AlGaNi8Y2 [#65], +1% (010) biaxial strain by GGA-PBEsol → electronic density of states near the Fermi level (within about 0.4 eV) 0.670 states/eV per atom, ΔE vs. the undeformed cell 2.404 meV atom⁻¹, average in-plane normal stress (+ tensile, − compressive) 2.762 GPa
Al2Mo [#141] by GGA-PBEsol → electronic density of states near the Fermi level (within about 0.4 eV) 0.791 states/eV per atom